An In atom (bonded to 6 O; 3.48 Å from the defect) at an O vacancy (charge 0; the missing O was bonded to 2 Ga and 1 Zn; nearest metals Ga at 1.4 Å, Ga at 1.5 Å, Zn at 2.8 Å, In at 2.9 Å and In at 3.4 Å) in a-InGaZnO4 was studied in DFT-r2SCAN (remark: not checked against measurements; a learned potential made the glass; includes a lasting rearrangement of the glass; with the core hole its sign may differ), where its initial-state ΔBE(In 1s) vs. the In mean in the defect-free film equals -0.01 eV and its In 1s binding energy shift in the initial-state approximation, relative to the same atom without the defect equals -0.11 eV.